Simulation summary

VYO4 [I41/amd, #141] was studied in RPBE (remark: doubtful: it includes the strain energy of another functional's geometry), where its formation enthalpy equals -2.92 eV per atom. Within DFT (PBE), the (11-20) surface of SnSi3C4 [P3m1] (6.4 Å film) is found to have an E_vac − E_VBM of 5.06 eV.